DFT results

Q: What does r²SCAN give for a neutral Pd antisite on the Au site (site 1 of 2) in Au$_{4}$PdIr$_{3}$La$_{8}$ (space group R-3m, #166) (simulation box of 32 atoms)?
A: The mean outward shift of the defect site's first shell of neighbours is -0.074 Å and the largest shift of a host atom is 0.078 Å.

Q: What does r²SCAN give for a neutral vacant As site (next to 3 Ir and 6 Zr) in IrZrAs (space group P31m, #157) (simulation box of 27 atoms)?
A: The mean outward shift of the defect site's first shell of neighbours is -0.121 Å and the largest shift of a host atom is 0.240 Å.

Task: estimate the r²SCAN result for a neutral vacant Ag site (site 2 of 9) in Sn$_{4}$Cu$_{3}$Ag$_{9}$ (space group Pm, #6) (simulation box of 32 atoms).
Answer: mean outward shift of the defect site's first shell of neighbours -0.032 Å and largest shift of a host atom 0.236 Å

Task: estimate the r²SCAN result for a neutral Ga vacancy (site 2 of 7) in Ga7PAs6 (space group Cm) (28-atom cell).
Answer: mean outward shift of the defect site's first shell of neighbours -0.128 Å and largest shift of a host atom 0.222 Å

Task: estimate the r²SCAN result for a neutral vacant Sc site (next to 12 Cu, 1 Pd and 3 Sc) in Cu$_{8}$PdSc$_{3}$ (space group P3m1, #156) (simulation box of 36 atoms).
Answer: mean outward shift of the defect site's first shell of neighbours -0.032 Å and largest shift of a host atom 0.329 Å

Task: estimate the HSE06 result for a neutral vacant S site (next to 1 Hg, 1 Mg and 2 Zn) in ZnHg$_{2}$Mg$_{2}$S$_{5}$ (space group Cm, #8) (simulation box of 30 atoms).
Answer: mean outward shift of the defect site's first shell of neighbours -0.072 Å and largest shift of a host atom 1.403 Å

Q: What does r²SCAN give for a neutral vacant Sc site (site 2 of 2) in Sc$_{3}$SeS$_{2}$ (space group Immm, #71) (simulation box of 30 atoms)?
A: The mean outward shift of the defect site's first shell of neighbours is 0.023 Å and the largest shift of a host atom is 0.091 Å.

Q: What does HSE06 give for a neutral P antisite on the As site in GaInPAs (space group P-4m2, #115) (simulation box of 32 atoms)?
A: The mean outward shift of the defect site's first shell of neighbours is -0.059 Å and the largest shift of a host atom is 0.059 Å.

Task: estimate the r²SCAN result for a neutral vacant Zn site (next to 3 Pd and 9 Zn) in Zn$_{5}$Pd (space group P-62m, #189) (simulation box of 36 atoms).
Answer: mean outward shift of the defect site's first shell of neighbours -0.051 Å and largest shift of a host atom 0.092 Å

Q: What does r²SCAN give for a neutral vacant C site (next to 1 Nb, 4 Ta and 1 Ti) in NbTa$_{2}$TiC$_{4}$ (space group P4/mmm, #123) (simulation box of 32 atoms)?
A: The mean outward shift of the defect site's first shell of neighbours is 0.070 Å and the largest shift of a host atom is 0.075 Å.

Q: What does HSE06 give for a neutral Nb antisite on the Y site in yttrium niobate (space group P2/c, #13) (simulation box of 24 atoms)?
A: The mean outward shift of the defect site's first shell of neighbours is -0.128 Å and the largest shift of a host atom is 0.282 Å.

Q: What does r²SCAN give for a neutral vacant Sb site (site 4 of 5) in In$_{7}$P$_{2}$Sb$_{5}$ (space group P1, #1) (simulation box of 28 atoms)?
A: The mean outward shift of the defect site's first shell of neighbours is -0.268 Å and the largest shift of a host atom is 0.758 Å.

Task: estimate the r²SCAN result for a neutral N antisite on the C site (site 4 of 6) in Nb$_{2}$Ti$_{5}$C$_{6}$N (space group P1, #1) (simulation box of 28 atoms).
Answer: mean outward shift of the defect site's first shell of neighbours 0.012 Å and largest shift of a host atom 0.025 Å

Q: What does r²SCAN give for a neutral vacant S site (next to 1 Au and 2 Sc) in AuScBaS$_{3}$ (space group P2$_{1}$/m, #11) (simulation box of 48 atoms)?
A: The mean outward shift of the defect site's first shell of neighbours is -0.679 Å and the largest shift of a host atom is 2.475 Å.

Task: estimate the r²SCAN result for a neutral vacant Al site (next to 3 P and 1 Sb) in Al$_{4}$PAsSb$_{2}$ (space group P3m1, #156) (simulation box of 32 atoms).
Answer: mean outward shift of the defect site's first shell of neighbours 0.059 Å and largest shift of a host atom 0.441 Å

Q: What does r²SCAN give for a neutral vacant Sb site (next to 1 Al and 3 Ga) in Al$_{2}$Ga$_{2}$AsSb$_{3}$ (space group P3m1, #156) (simulation box of 32 atoms)?
A: The mean outward shift of the defect site's first shell of neighbours is -0.159 Å and the largest shift of a host atom is 0.542 Å.

Task: estimate the r²SCAN result for a neutral vacant O site in lutetium orthophosphate (space group I4$_{1}$/a, #88) (simulation box of 24 atoms).
Answer: mean outward shift of the defect site's first shell of neighbours -0.159 Å and largest shift of a host atom 0.161 Å

Q: What does r²SCAN give for a neutral vacant Y site in In$_{3}$AgAuPdY$_{3}$ (space group P3, #143) (simulation box of 27 atoms)?
A: The mean outward shift of the defect site's first shell of neighbours is -0.062 Å and the largest shift of a host atom is 0.405 Å.

Task: estimate the r²SCAN result for a neutral vacant La site in Sn$_{3}$CuRh$_{4}$La$_{2}$ (space group P-4m2, #115) (simulation box of 30 atoms).
Answer: mean outward shift of the defect site's first shell of neighbours -0.026 Å and largest shift of a host atom 0.326 Å

Task: estimate the PBEsol result for a neutral vacant In site (site 1 of 5) in AlIn$_{5}$As$_{2}$Sb$_{4}$ (space group Pmm2, #25) (simulation box of 24 atoms).
Answer: mean outward shift of the defect site's first shell of neighbours -0.138 Å and largest shift of a host atom 1.127 Å

Q: What does r²SCAN give for a neutral La vacancy (site 3 of 3) in La7Bi3N2 (space group I4/mmm) (24-atom cell)?
A: The mean outward shift of the defect site's first shell of neighbours is 0.128 Å and the largest shift of a host atom is 0.219 Å.

Task: estimate the r²SCAN result for a neutral Sn antisite on the Se site in Sn$_{2}$AgTeSe$_{3}$ (space group R-3m, #166) (simulation box of 28 atoms).
Answer: mean outward shift of the defect site's first shell of neighbours 0.065 Å and largest shift of a host atom 0.290 Å

Task: estimate the r²SCAN result for a neutral vacant Y site in Pt$_{5}$YAs (space group P4/mmm, #123) (simulation box of 28 atoms).
Answer: mean outward shift of the defect site's first shell of neighbours -0.084 Å and largest shift of a host atom 0.102 Å

Q: What does PBEsol give for a neutral vacant Sn site in Sn$_{3}$Sb$_{4}$ (space group P-43m, #215) (simulation box of 28 atoms)?
A: The mean outward shift of the defect site's first shell of neighbours is -0.572 Å and the largest shift of a host atom is 0.638 Å.